Relaxed structures from a DFT study of these cases:
- an O vacancy with added Cl near the interface of HfO2 on Si(001)
- an O vacancy near the interface of HfO2 on Si(001)

They can include metastable forms and reference structures, such as a clean host or a free molecule. Learned potentials proposed many of the starting structures, and made any amorphous part.

A periodic cell (ClH4Hf39O89Si104, charge -1), relaxed in r2SCAN:
237
Lattice="10.8885 0 0 0 10.8885 0 -0.3885 -0.5417 31.6355" pbc="T T T"
O 1.343 9.356 0.147
O 1.203 4.16 0.271
Si 7.657 8.388 0.383
Si 0.167 10.479 0.39
Si 5.389 10.726 0.434
Si 2.409 3.076 0.539
Si 10.876 5.198 0.646
Si 7.458 3.184 0.725
Si 5.837 4.975 0.72
Si 2.407 8.225 0.67
Si 1.24 1.317 1.663
Si 9.343 9.481 1.694
Si 6.559 1.347 1.848
Si 9.314 4.031 1.913
Si 3.985 4.107 1.921
Si 6.707 6.799 1.884
Si 3.944 9.507 1.858
Si 1.155 6.757 1.956
Si 8.035 -0.01 3.108
Si 10.737 2.611 3.127
Si 2.566 0.021 3.152
Si 5.295 8.134 3.21
Si 10.648 8.16 3.195
Si 5.234 2.669 3.279
Si 2.601 5.452 3.261
Si 8.066 5.479 3.279
Si 9.375 1.319 4.532
Si 1.199 4.023 4.51
Si 1.178 9.537 4.505
Si 6.677 9.524 4.511
Si 3.884 1.319 4.607
Si 6.646 4.079 4.561
Si 3.929 6.82 4.607
Si 9.396 6.811 4.638
Si 5.303 -0.033 5.901
Si 10.727 -0.016 5.906
Si 2.532 2.698 5.927
Si 8.023 2.705 5.893
Si 5.291 5.437 5.935
Si 10.771 5.408 5.91
Si 2.538 8.184 5.905
Si 7.999 8.176 5.924
Si 1.181 1.345 7.289
Si 6.652 1.346 7.262
Si 3.911 4.064 7.263
Si 9.384 4.067 7.258
Si 1.218 6.787 7.279
Si 6.65 6.814 7.286
Si 3.926 9.516 7.265
Si 9.368 9.523 7.271
Si 2.574 -0.009 8.62
Si 8.012 -0.011 8.631
Si 5.277 2.708 8.613
Si 10.725 2.721 8.643
Si 2.579 5.423 8.638
Si 8.033 5.445 8.609
Si 5.271 8.159 8.64
Si 10.723 8.157 8.614
Si 6.646 4.093 9.94
Si 3.915 1.356 9.993
Si 9.362 1.359 9.988
Si 1.212 4.073 10.01
Si 3.942 6.77 10
Si 9.381 6.803 9.991
Si 1.214 9.508 9.964
Si 6.634 9.531 9.997
Si -0.127 0.007 11.313
Si 7.983 2.746 11.299
Si 2.556 8.124 11.317
Si 7.967 8.124 11.339
Si 5.288 0.026 11.361
Si 2.561 2.699 11.382
Si 5.314 5.414 11.358
Si -0.115 5.477 11.355
Si 9.354 4.114 12.619
Si 3.915 9.484 12.636
Si 9.368 9.52 12.588
Si 6.61 1.467 12.712
Si 3.956 4.053 12.725
Si 1.196 1.34 12.758
Si 1.27 6.789 12.773
Si 6.637 6.763 12.769
Si 8.037 0.056 13.875
Si 2.594 -0.104 14.046
Si 10.686 2.819 14.006
Si 10.697 8.192 13.982
Si 2.69 5.398 14.149
Si 8.053 5.384 14.097
Si 5.207 8.139 14.059
Si 5.257 2.769 14.214
Si 6.657 9.602 15.148
Si 9.311 1.407 15.286
Si 1.231 4.049 15.439
Si 9.457 6.769 15.378
Si 1.155 9.475 15.404
Si 3.899 1.239 15.48
Si 6.699 4.149 15.613
Si 3.988 6.801 15.629
Si 8.043 8.29 16.424
Si 0.214 0.487 16.452
Si 2.027 2.12 16.582
Si 1.994 7.635 16.633
Si 5.519 0.006 16.736
Si 0.331 5.85 16.693
Si 7.702 2.333 16.776
Si 5.79 5.898 17.044
O 6.603 1.166 17.244
O 6.77 7.424 17.173
O 8.973 9.305 17.283
Cl 4.093 4.092 17.681
O 10.594 0.451 18.041
H 8.362 2.823 18.012
H 2.16 8.043 18.048
O 5.002 9.927 17.984
O 2.22 2.137 18.229
O -0.05 5.415 18.208
O 5.912 5.893 18.71
Hf 9.219 10.148 19.12
Hf 5.946 8.011 19.195
O 7.676 8.91 19.435
Hf 0.953 1.357 19.551
O 3.877 7.892 19.622
O 1.639 10.237 19.553
Hf 3.637 10.014 19.699
O 10.559 2.837 19.814
O 8.072 0.815 19.855
O 8.561 6.165 19.898
O 4.317 1.06 19.959
Hf 10.094 4.852 19.96
O 5.985 3.002 20.112
Hf 3.95 3.171 20.175
O 10.107 8.736 20.229
O 2.464 4.535 20.529
Hf 6.829 4.961 20.506
O 5.446 9.704 20.636
O 8.492 3.763 20.652
O 10.467 0.345 20.819
Hf 6.253 0.878 20.769
O 6.503 7.196 20.931
O 2.107 1.973 21.092
O 4.802 5.066 21.078
Hf 3.289 6.586 21.153
Hf 8.43 7.876 21.208
Hf 9.196 1.973 21.36
Hf 0.808 9.549 21.467
O 0.315 5.243 21.553
O 1.473 7.613 21.588
O 2.896 10.096 21.643
O 7.585 9.864 21.917
O 7.307 1.917 22.175
O 4.06 2.868 22.278
Hf 1.645 3.776 22.297
O 9.103 6.304 22.447
O 4.333 7.665 22.362
O 6.884 4.908 22.543
O -0.239 2.777 22.565
O 5.258 0.44 22.656
Hf 3.235 0.875 22.735
Hf 5.698 9.039 22.744
O 10.085 8.673 22.766
O 3.011 5.411 22.953
Hf 0.125 6.726 23.007
Hf 4.996 4.496 23.243
O 0.964 -0.36 23.332
O 7.421 7.958 23.344
O 9.176 0.765 23.427
O 2.018 2.202 23.688
Hf 8.594 9.743 23.739
Hf 7.81 5.996 24.044
Hf 0.185 1.435 24.096
Hf 6.785 1.477 24.085
O 0.841 5.013 24.071
O 6.012 3.243 24.439
O 1.599 7.7 24.355
O 3.28 -0.277 24.479
O 5.694 5.988 24.532
O 6.665 10.353 24.473
O 4.962 8.575 24.758
O 9.917 6.644 24.858
Hf 2.601 5.978 24.952
O 3.647 4.215 25.102
O 8.539 4.404 25.223
Hf 1.64 9.565 25.248
O 0.223 2.832 25.542
O 5.092 1.332 25.567
O 8.865 9.594 25.721
O 0.73 0.387 25.826
O 7.982 1.5 25.78
Hf 10.501 4.779 25.774
O 7.632 6.994 25.903
Hf 4.782 10.268 25.872
Hf 5.655 7.247 26.113
Hf 4.367 2.975 26.42
O 3.637 6.82 26.498
O 1.397 5.627 26.551
Hf 9.394 7.75 26.588
O 0.34 8.685 26.748
Hf 7.775 3.282 26.84
O 3.058 9.473 26.781
O 5.916 4.186 26.906
O 6.221 9.196 27.058
Hf 7.994 -0.137 27.309
Hf 0.464 1.813 27.366
O 2.489 2.686 27.352
O 9.753 3.362 27.366
O 9.892 5.973 27.525
O 4.486 0.335 27.93
O 9.808 0.48 27.871
O 7.084 1.704 28.022
Hf 2.296 6.648 28.115
O 6.081 6.735 28.137
O 8.881 8.882 28.231
O 1.425 0.21 28.565
O 7.811 4.326 28.745
O 3.65 5.289 28.694
Hf -0.078 9.707 28.686
O 4.714 2.952 28.774
Hf 3.118 9.919 28.775
Hf 5.839 4.888 28.883
Hf 10.065 4.607 29.026
O 1.644 8.447 29.001
O 0.512 2.962 29.105
O 6.937 -0.434 29.191
Hf 2.486 3.614 29.162
O 1.177 5.354 29.194
Hf 6.38 8.487 29.184
Hf 5.62 1.167 29.278
O 4.405 8.492 29.294
O 7.506 7.361 30.495
O 10.199 10.231 30.515
O 4.462 0.012 30.677
O 2.777 2.424 30.742
O 5.356 4.868 30.802
H 7.278 2.302 30.883
O 9.763 5.123 30.92
H 2.665 6.998 31.152
O 6.12 9.037 31.592

A periodic cell (ClH4Hf39O89Si104, net moment 1 μB), relaxed in r2SCAN:
237
Lattice="10.8885 0 0 0 10.8885 0 -0.3885 -0.5417 31.6355" pbc="T T T"
O 1.336 9.356 0.151
O 1.208 4.157 0.258
Si 7.646 8.377 0.387
Si 0.165 10.483 0.409
Si 5.362 10.704 0.429
Si 2.414 3.073 0.542
Si 7.449 3.18 0.726
Si 5.832 4.973 0.726
Si -0.007 5.19 0.653
Si 2.395 8.222 0.681
Si 1.243 1.317 1.677
Si 9.332 9.478 1.695
Si 6.542 1.336 1.834
Si 9.313 4.022 1.915
Si 3.981 4.107 1.927
Si 6.703 6.794 1.895
Si 3.933 9.497 1.876
Si 1.149 6.75 1.967
Si 8.021 -0.015 3.107
Si 10.734 2.606 3.141
Si 2.561 0.018 3.17
Si 5.292 8.128 3.225
Si 10.638 8.155 3.2
Si 5.229 2.661 3.279
Si 2.598 5.448 3.271
Si 8.066 5.471 3.287
Si 9.365 1.308 4.538
Si 1.199 4.02 4.523
Si 1.168 9.529 4.517
Si 6.674 9.521 4.523
Si 3.885 1.318 4.621
Si 6.643 4.069 4.568
Si 3.925 6.812 4.621
Si 9.393 6.805 4.649
Si 5.301 -0.035 5.914
Si 10.712 -0.029 5.92
Si 2.534 2.699 5.941
Si 8.02 2.697 5.903
Si 5.29 5.428 5.947
Si 10.772 5.405 5.923
Si 2.533 8.178 5.917
Si 7.998 8.173 5.935
Si 1.176 1.339 7.287
Si 6.651 1.339 7.279
Si 3.914 4.062 7.288
Si 9.384 4.06 7.266
Si 1.218 6.78 7.298
Si 6.652 6.809 7.293
Si 3.924 9.511 7.273
Si 9.361 9.509 7.302
Si 2.564 -0.012 8.617
Si 5.283 2.703 8.635
Si 10.729 2.713 8.645
Si 8.037 5.442 8.613
Si 10.723 8.137 8.644
Si 5.274 8.155 8.645
Si 8.001 -0.019 8.657
Si 2.58 5.424 8.663
Si 3.9 1.347 9.994
Si 9.37 1.354 9.994
Si 1.211 4.059 10.021
Si 6.662 4.096 9.952
Si 3.951 6.779 10.018
Si 9.382 6.772 10.024
Si 1.216 9.508 9.973
Si 6.617 9.521 10.024
Si -0.128 -0.001 11.316
Si 8.011 2.752 11.301
Si 2.568 8.144 11.325
Si 7.969 8.114 11.346
Si 5.246 0.018 11.37
Si 2.56 2.689 11.389
Si -0.113 5.433 11.388
Si 5.327 5.415 11.36
Si 9.368 9.514 12.592
Si 6.596 1.478 12.652
Si 3.966 4.049 12.711
Si 9.384 4.056 12.697
Si 1.294 6.779 12.742
Si 3.88 9.505 12.706
Si 1.194 1.325 12.767
Si 6.649 6.755 12.781
Si 7.997 0.067 13.802
Si -0.167 8.167 13.931
Si 2.532 -0.066 14.12
Si -0.169 2.72 14.091
Si 2.713 5.429 14.094
Si 8.069 5.379 14.102
Si 5.218 8.139 14.054
Si 5.304 2.774 14.154
Si 6.656 9.63 15.129
Si 9.233 1.328 15.311
Si 3.989 1.244 15.438
Si 1.239 4.12 15.389
Si 9.512 6.757 15.354
Si 1.119 9.424 15.435
Si 6.719 4.132 15.603
Si 4.005 6.803 15.61
Si 8.09 8.301 16.307
Si 10.281 10.561 16.547
Si 2.586 2.658 16.605
Si 2.018 7.614 16.634
Si 5.538 0.001 16.737
Si 0.359 5.866 16.695
Si 7.681 2.319 16.787
Si 5.897 5.982 16.938
O 6.879 7.424 17.142
O 9.114 9.417 17.154
O 6.587 1.162 17.308
Cl 3.907 3.974 17.711
O 1.922 1.919 17.871
H 8.373 2.816 18.003
H 2.209 8.058 18.035
O 4.995 9.892 17.954
O 10.481 0.327 18.055
O -0.044 5.396 18.198
O 5.824 5.871 18.6
Hf 5.924 8.017 19.134
O 7.699 8.879 19.291
Hf 9.168 10.194 19.306
Hf 0.921 1.341 19.453
O 3.88 7.906 19.628
O 1.627 10.248 19.559
Hf 3.637 10.027 19.678
O 10.542 2.823 19.795
O 8.037 0.873 19.877
O 4.301 1.086 19.896
Hf 10.092 4.841 19.942
O 8.543 6.139 19.872
O 5.982 3.013 20.105
Hf 3.957 3.179 20.341
O 10.089 8.718 20.298
O 2.474 4.568 20.537
Hf 6.827 4.957 20.494
O 5.477 9.727 20.59
O 8.486 3.768 20.671
O 10.436 0.348 20.794
Hf 6.215 0.911 20.765
O 6.487 7.182 20.846
O 2.1 2.009 21.001
O 4.811 5.064 21.097
Hf 3.304 6.614 21.174
Hf 8.4 7.833 21.206
Hf 9.185 1.993 21.386
O 0.303 5.272 21.535
Hf 0.834 9.56 21.477
O 1.499 7.629 21.598
O 2.932 10.076 21.619
O 7.664 9.826 21.834
O 7.29 1.915 22.194
O 4.077 2.845 22.331
Hf 1.607 3.813 22.296
O 9.119 6.337 22.444
O 4.373 7.68 22.37
O 6.896 4.935 22.534
O 5.226 0.425 22.628
O -0.259 2.816 22.565
Hf 5.708 9.081 22.739
Hf 3.182 0.833 22.771
O 10.169 8.715 22.847
O 3.022 5.422 22.962
Hf 0.144 6.755 23.018
O 1.058 -0.256 23.262
Hf 5.014 4.525 23.282
O 7.422 7.963 23.298
O 9.205 0.763 23.399
O 2.003 2.247 23.653
Hf 8.613 9.748 23.729
Hf 0.187 1.466 24.099
Hf 6.786 1.486 24.113
O 0.847 5.032 24.067
Hf 7.832 6.007 24.054
O 1.625 7.722 24.36
O 6.69 10.353 24.398
O 3.285 -0.256 24.506
O 6.017 3.259 24.452
O 5.719 6.004 24.54
O 4.978 8.605 24.763
O 9.929 6.655 24.859
Hf 2.613 5.991 24.972
O 3.669 4.235 25.121
O 8.552 4.416 25.23
Hf 1.645 9.565 25.292
O 0.253 2.855 25.547
O 5.121 1.329 25.586
O 8.868 9.608 25.713
O 0.715 0.393 25.801
O 8.001 1.506 25.772
Hf 10.516 4.797 25.789
O 7.649 7.031 25.882
Hf 4.771 10.273 25.912
Hf 5.674 7.272 26.121
Hf 4.393 2.986 26.438
O 3.658 6.844 26.499
O 1.412 5.656 26.563
Hf 9.409 7.767 26.596
O 0.351 8.701 26.748
O 3.05 9.496 26.801
Hf 7.797 3.288 26.86
O 5.942 4.194 26.914
O 6.233 9.214 27.056
Hf 8.012 -0.136 27.325
Hf 0.483 1.825 27.374
O 2.512 2.692 27.356
O 9.777 3.378 27.367
O 9.897 5.989 27.527
O 9.822 0.498 27.876
O 4.493 0.333 27.951
O 7.087 1.698 28.016
Hf 2.341 6.675 28.142
O 6.119 6.744 28.131
O 8.897 8.903 28.231
O 1.435 0.225 28.559
O 3.681 5.291 28.687
Hf -0.068 9.727 28.713
O 4.738 2.954 28.773
O 7.832 4.322 28.75
Hf 3.128 9.94 28.837
Hf 5.864 4.899 28.896
Hf 10.093 4.624 29.037
O 1.644 8.472 29.015
O 0.535 2.976 29.101
O 6.939 -0.437 29.203
Hf 2.509 3.623 29.171
O 1.205 5.372 29.194
O 4.375 8.437 29.238
Hf 6.364 8.485 29.206
Hf 5.638 1.171 29.296
O 7.496 7.353 30.493
O 10.208 10.253 30.528
O 4.421 -0.045 30.643
O 2.789 2.422 30.742
O 5.362 4.87 30.805
H 7.253 2.302 30.875
O 9.777 5.128 30.922
H 2.657 7.002 31.159
O 6.089 9.012 31.564

A periodic cell (ClH4Hf39O89Si104, charge -1), relaxed in r2SCAN:
237
Lattice="10.8885 0 0 0 10.8885 0 -0.3885 -0.5417 31.6355" pbc="T T T"
O 6.595 9.636 0.015
O 1.432 9.405 0.131
O 1.262 4.188 0.268
Si 7.71 8.416 0.395
Si 0.223 10.492 0.386
Si 2.45 3.082 0.544
Si 5.52 10.804 0.53
Si 0.036 5.217 0.641
Si 5.901 4.975 0.723
Si 2.489 8.273 0.674
Si 7.54 3.2 0.761
Si 1.282 1.335 1.679
Si 9.413 9.491 1.709
Si 6.673 1.39 1.949
Si 4.046 4.109 1.92
Si 9.381 4.063 1.946
Si 1.22 6.789 1.941
Si 6.758 6.817 1.886
Si 4.02 9.555 1.878
Si 2.622 0.049 3.173
Si 8.133 0.004 3.161
Si 10.799 2.636 3.158
Si 5.357 8.16 3.225
Si 10.719 8.177 3.209
Si 5.296 2.703 3.321
Si 2.663 5.474 3.253
Si 8.12 5.511 3.299
Si 1.269 4.054 4.53
Si 6.743 9.542 4.538
Si 1.238 9.56 4.528
Si 3.94 1.349 4.637
Si 9.453 1.342 4.577
Si 6.705 4.116 4.595
Si 3.987 6.841 4.616
Si 9.456 6.839 4.658
Si 5.363 -0.009 5.923
Si 10.797 0.005 5.947
Si 8.081 2.73 5.919
Si -0.058 5.434 5.931
Si 2.599 8.205 5.923
Si 2.596 2.734 5.961
Si 5.347 5.471 5.964
Si 8.063 8.201 5.956
Si 1.246 1.374 7.32
Si 6.71 1.372 7.29
Si 3.976 4.101 7.305
Si 9.444 4.093 7.281
Si 1.276 6.815 7.304
Si 6.709 6.843 7.316
Si 3.984 9.539 7.286
Si 9.426 9.549 7.311
Si 2.635 0.018 8.646
Si 8.09 5.468 8.634
Si 8.064 0.017 8.669
Si -0.105 2.747 8.669
Si 5.343 2.736 8.651
Si 2.635 5.461 8.678
Si -0.104 8.18 8.652
Si 5.327 8.187 8.668
Si 3.967 1.385 10.022
Si 9.422 1.388 10.02
Si 1.268 4.096 10.039
Si 6.718 4.119 9.982
Si 3.997 6.815 10.044
Si 9.436 6.819 10.021
Si 1.275 9.54 9.998
Si 6.674 9.56 10.033
Si -0.062 0.044 11.346
Si 5.319 0.056 11.401
Si 2.615 2.725 11.417
Si 8.061 2.773 11.351
Si 5.365 5.436 11.385
Si -0.062 5.489 11.388
Si 8.017 8.148 11.356
Si 2.617 8.18 11.374
Si 9.418 9.55 12.593
Si 6.65 1.497 12.729
Si 9.45 4.116 12.695
Si 3.938 9.563 12.733
Si 1.256 1.373 12.811
Si 4.007 4.079 12.76
Si 1.324 6.809 12.788
Si 6.686 6.787 12.786
Si 8.074 0.078 13.87
Si -0.152 8.205 13.972
Si -0.083 2.837 14.116
Si 8.103 5.397 14.108
Si 5.26 8.175 14.073
Si 2.62 -0.006 14.186
Si 5.303 2.785 14.247
Si 2.732 5.423 14.179
Si 6.719 9.62 15.162
Si 9.321 1.432 15.288
Si 9.508 6.782 15.367
Si 1.157 9.463 15.432
Si 3.956 1.348 15.628
Si 1.367 4.07 15.564
Si 6.752 4.162 15.619
Si 4.033 6.841 15.626
Si 8.091 8.281 16.423
Si -0.028 0.269 16.553
Si 2.034 7.652 16.645
Si 5.571 0.013 16.745
Si 0.373 5.885 16.692
Si 7.736 2.345 16.798
O 1.23 1.278 17.041
Si 5.857 5.943 16.994
Si 2.447 2.51 17.071
O 6.811 7.414 17.148
O 6.662 1.161 17.28
O 9.005 9.25 17.331
Cl 4.101 4.179 17.672
H 8.409 2.841 18.021
O 5.032 9.894 17.96
O 10.28 0.388 18.086
H 2.186 8.081 18.051
O -0.064 5.48 18.202
O 5.904 5.886 18.668
Hf 0.933 1.371 19.25
Hf 5.889 7.985 19.172
Hf 9.114 10.099 19.215
O 7.62 8.825 19.419
O 1.617 10.29 19.408
O 3.83 7.878 19.594
Hf 3.605 10.007 19.631
O 10.545 2.824 19.693
O 7.992 0.797 19.867
O 4.263 1.046 19.867
Hf 10.054 4.834 19.904
O 8.503 6.127 19.892
O 5.914 2.978 20.085
Hf 3.843 3.158 20.129
O 10.059 8.687 20.274
O 2.408 4.573 20.467
Hf 6.776 4.925 20.476
O 8.45 3.72 20.576
O 5.404 9.703 20.61
O 10.48 0.361 20.724
Hf 6.175 0.924 20.74
O 2.046 1.995 20.916
O 6.431 7.175 20.928
O 4.752 5.057 21.041
Hf 3.228 6.584 21.121
Hf 8.364 7.811 21.217
Hf 9.175 1.951 21.282
Hf 0.759 9.57 21.407
O 0.254 5.236 21.506
O 2.831 10.092 21.547
O 1.428 7.617 21.554
O 7.582 9.793 21.879
O 7.294 1.907 22.152
O 3.968 2.857 22.214
Hf 1.582 3.754 22.211
O 4.268 7.667 22.34
O 9.062 6.275 22.447
O 10.596 2.768 22.503
O 6.84 4.878 22.508
O 5.199 0.456 22.605
Hf 3.166 0.852 22.667
Hf 5.662 9.008 22.691
O 10.078 8.668 22.799
O 2.954 5.391 22.909
Hf 0.091 6.717 22.975
Hf 4.936 4.48 23.192
O 0.961 -0.351 23.262
O 7.373 7.919 23.335
O 9.156 0.719 23.381
O 1.957 2.19 23.597
Hf 8.555 9.712 23.712
Hf 0.135 1.426 24.042
O 0.789 4.994 24.029
Hf 7.754 5.957 24.029
Hf 6.749 1.467 24.05
O 1.566 7.671 24.321
O 3.253 -0.287 24.422
O 5.932 3.213 24.379
O 6.599 10.338 24.41
O 5.636 5.957 24.499
O 4.929 8.536 24.724
O 9.871 6.619 24.839
Hf 2.557 5.938 24.91
O 3.591 4.177 25.06
O 8.491 4.364 25.187
Hf 1.594 9.546 25.175
O 0.183 2.81 25.497
O 5.079 1.311 25.567
O 7.943 1.482 25.742
Hf 10.452 4.754 25.735
O 8.78 9.559 25.701
O 0.688 0.368 25.764
Hf 4.769 10.24 25.809
O 7.579 6.938 25.903
Hf 5.604 7.216 26.094
Hf 4.332 2.957 26.389
O 1.351 5.57 26.508
O 3.589 6.766 26.478
Hf 9.349 7.722 26.558
O 0.285 8.682 26.684
O 3.027 9.414 26.691
Hf 7.736 3.264 26.828
O 5.879 4.178 26.869
O 6.166 9.17 27.027
Hf 7.955 -0.146 27.279
Hf 0.429 1.789 27.321
O 2.446 2.654 27.32
O 9.721 3.337 27.332
O 9.863 5.95 27.505
O 9.777 0.449 27.838
O 4.429 0.303 27.913
O 7.069 1.699 28
Hf 2.22 6.572 28.071
O 5.992 6.739 28.149
O 8.849 8.854 28.213
O 1.387 0.17 28.509
Hf 3.046 9.856 28.637
O 4.673 2.936 28.728
O 7.774 4.323 28.715
O 3.599 5.258 28.7
Hf -0.133 9.678 28.66
Hf 5.785 4.869 28.861
O 1.598 8.38 28.923
Hf 10.017 4.571 29.008
O 6.921 -0.444 29.136
O 0.466 2.91 29.079
Hf 2.441 3.563 29.145
Hf 5.578 1.144 29.247
O 1.126 5.295 29.168
Hf 6.365 8.489 29.183
O 4.411 8.623 29.39
O 7.51 7.389 30.497
O 10.222 10.206 30.509
O 2.766 2.394 30.724
O 4.666 0.2 30.832
O 5.394 4.833 30.794
H 7.366 2.286 30.933
O 9.777 5.09 30.913
H 2.741 7.04 31.156

A periodic cell (ClH4Hf39O89Si104, charge +1), relaxed in r2SCAN:
237
Lattice="10.8885 0 0 0 10.8885 0 -0.3885 -0.5417 31.6355" pbc="T T T"
O 1.343 9.381 0.129
O 1.239 4.206 0.217
Si 7.658 8.383 0.387
Si 0.158 10.491 0.403
Si 5.366 10.704 0.41
Si 2.396 3.076 0.561
Si 10.878 5.204 0.626
Si 7.451 3.192 0.712
Si 5.835 4.987 0.726
Si 2.395 8.239 0.663
Si 1.226 1.329 1.68
Si 9.334 9.491 1.697
Si 6.545 1.345 1.814
Si 9.323 4.033 1.899
Si 3.98 4.12 1.919
Si 1.144 6.768 1.943
Si 6.708 6.807 1.892
Si 3.936 9.51 1.859
Si 8.026 0.006 3.099
Si 10.734 2.627 3.141
Si 2.571 0.038 3.156
Si 5.299 8.149 3.214
Si 10.648 8.173 3.194
Si 5.24 2.677 3.264
Si 2.598 5.472 3.253
Si 8.081 5.488 3.272
Si 9.368 1.33 4.532
Si 1.207 4.044 4.513
Si 6.681 9.542 4.513
Si 1.181 9.551 4.503
Si 3.895 1.338 4.608
Si 6.656 4.088 4.551
Si 3.93 6.834 4.604
Si 9.404 6.823 4.639
Si 5.314 -0.011 5.905
Si 10.73 0 5.904
Si 2.548 2.724 5.928
Si 8.03 2.724 5.894
Si 10.784 5.429 5.916
Si 5.302 5.453 5.925
Si 2.547 8.205 5.904
Si 8.01 8.195 5.923
Si 1.192 1.367 7.279
Si 6.665 1.367 7.267
Si 3.932 4.09 7.269
Si 9.397 4.086 7.258
Si 1.233 6.81 7.284
Si 6.661 6.831 7.279
Si 3.936 9.537 7.264
Si 9.379 9.539 7.277
Si 2.586 0.021 8.614
Si 8.028 0.012 8.637
Si 5.302 2.737 8.621
Si 10.747 2.744 8.64
Si 2.602 5.455 8.645
Si 8.05 5.469 8.604
Si 5.288 8.181 8.636
Si 10.743 8.181 8.623
Si 3.927 1.387 9.987
Si 9.392 1.381 9.989
Si 1.234 4.097 10.007
Si 6.682 4.119 9.95
Si 3.966 6.805 10.012
Si 9.4 6.821 9.992
Si 1.234 9.541 9.967
Si 6.644 9.554 9.998
Si -0.097 0.039 11.326
Si 8.035 2.775 11.308
Si 2.585 8.177 11.326
Si 7.99 8.152 11.332
Si 5.293 0.06 11.355
Si 2.586 2.733 11.385
Si 5.346 5.442 11.361
Si -0.089 5.496 11.356
Si 9.388 9.547 12.586
Si 6.635 1.495 12.684
Si 3.987 4.084 12.726
Si 9.417 4.123 12.653
Si 3.922 9.55 12.669
Si 1.228 1.38 12.773
Si 1.294 6.827 12.755
Si 6.672 6.792 12.769
Si 8.043 0.083 13.856
Si 5.244 8.192 14.04
Si 10.712 8.208 13.972
Si 2.604 -0.028 14.106
Si -0.123 2.843 14.071
Si 8.099 5.406 14.093
Si 2.732 5.465 14.126
Si 5.317 2.802 14.197
Si 6.7 9.617 15.159
Si 9.281 1.452 15.269
Si 9.502 6.772 15.388
Si 1.156 9.488 15.402
Si 4.007 1.28 15.509
Si 1.33 4.131 15.469
Si 6.742 4.186 15.605
Si 4.028 6.872 15.596
Si 8.063 8.269 16.411
Si -0.01 0.33 16.489
Si 2.044 7.691 16.631
Si 0.404 5.909 16.708
Si 5.584 0.009 16.768
Si 7.713 2.37 16.792
Si 2.48 2.504 16.773
O 1.174 1.427 16.94
Si 5.815 5.953 16.992
O 6.798 7.433 17.199
O 6.645 1.182 17.299
O 8.962 9.251 17.33
Cl 4.125 4.197 17.511
H 8.396 2.861 18.016
H 2.211 8.127 18.037
O 5.046 9.933 18.044
O 10.375 0.364 18.066
O 0.084 5.461 18.248
O 2.615 2.358 18.472
O 5.842 5.917 18.692
Hf 9.146 10.108 19.149
Hf 0.948 1.389 19.246
Hf 5.88 7.975 19.181
O 1.679 10.343 19.45
O 7.585 8.917 19.498
O 10.587 2.873 19.71
O 3.802 7.894 19.663
Hf 3.636 10.019 19.699
O 8.663 6.217 19.826
O 8.093 0.836 19.867
Hf 3.923 3.033 20.004
O 5.823 3.468 20.03
Hf 10.193 4.885 19.954
O 4.52 0.98 20.084
O 10.089 8.749 20.254
Hf 6.951 5.03 20.448
O 3.041 4.74 20.574
O 8.553 3.825 20.678
O 5.371 9.542 20.745
O 10.532 0.421 20.757
Hf 6.387 0.509 20.888
O 6.502 7.09 20.878
O 2.117 2.07 20.977
Hf 3.106 6.72 21.223
Hf 8.439 7.828 21.198
Hf 9.23 2.007 21.317
O 0.589 5.259 21.45
Hf 0.74 9.663 21.463
O 1.419 7.706 21.622
O 2.821 10.148 21.618
O 7.544 9.884 21.924
O 7.289 1.886 22.112
O 4.097 2.89 22.279
Hf 1.792 3.726 22.3
O 6.606 4.994 22.437
O 9.118 6.175 22.39
O 4.342 7.596 22.39
O -0.191 2.786 22.529
O 5.291 0.357 22.737
Hf 3.297 0.873 22.715
O 10.035 8.615 22.732
Hf 5.675 8.96 22.848
O 3.139 5.354 22.997
Hf 0.126 6.692 23.027
O 7.445 7.917 23.276
O 9.145 0.76 23.4
O 0.862 10.482 23.357
Hf 5.015 4.316 23.509
O 2.038 2.16 23.656
Hf 8.622 9.713 23.763
O 0.88 4.986 24.041
Hf 7.775 5.961 24.035
Hf 0.175 1.439 24.092
Hf 6.868 1.412 24.064
O 3.264 -0.291 24.44
O 1.62 7.647 24.354
O 6.332 3.248 24.507
O 6.72 10.298 24.512
O 5.704 5.951 24.606
O 9.926 6.632 24.823
O 4.944 8.569 24.782
Hf 2.633 5.935 24.987
O 3.701 4.106 25.222
O 8.566 4.426 25.182
Hf 1.625 9.543 25.269
O 5.092 1.368 25.504
O 0.259 2.824 25.533
O 8.934 9.587 25.704
O 0.728 0.383 25.818
O 8.05 1.447 25.761
Hf 10.515 4.758 25.77
O 7.639 7.034 25.827
Hf 4.765 10.298 25.874
Hf 5.664 7.258 26.171
O 1.403 5.604 26.55
O 3.639 6.814 26.513
Hf 4.311 2.837 26.643
Hf 9.415 7.731 26.59
O 0.36 8.644 26.741
Hf 7.72 3.257 26.753
O 3.059 9.514 26.772
O 5.853 4.13 26.932
O 6.212 9.211 27.049
Hf 7.99 -0.154 27.293
O 9.711 3.339 27.31
Hf 0.42 1.796 27.386
O 2.421 2.676 27.455
O 9.867 5.947 27.486
O 4.459 0.422 27.898
O 9.79 0.456 27.885
O 7.025 1.678 27.945
Hf 2.286 6.638 28.145
O 6.114 6.725 28.14
O 8.874 8.859 28.211
O 1.402 0.202 28.562
O 7.791 4.298 28.697
O 3.611 5.258 28.724
Hf -0.085 9.698 28.726
O 4.716 2.936 28.84
Hf 3.122 9.938 28.798
Hf 5.825 4.873 28.895
Hf 9.97 4.584 29.012
O 1.654 8.463 29
O 0.414 2.957 29.122
O 6.943 -0.436 29.186
O 1.112 5.367 29.182
O 4.4 8.476 29.218
Hf 6.388 8.484 29.217
Hf 5.643 1.158 29.311
Hf 2.373 3.633 29.255
O 7.525 7.358 30.495
O 10.179 10.239 30.521
O 4.425 -0.047 30.617
O 2.745 2.376 30.751
O 5.376 4.898 30.805
H 7.239 2.318 30.851
O 9.735 5.108 30.903
H 2.654 7.021 31.136
O 6.098 9.014 31.54
